Simulation summary

When CaAl4O7 in No. 15 (wavelength: 193, thickness: 2000, diameter: 80, bias: 5, gap: HSE06, bands: semilocal, hole mobility: 1.5) is calculated with a device simulation on DFT inputs (remark: with an input set by hand), the mobility of holes in the photodiode is 1.5 cm²/(V s).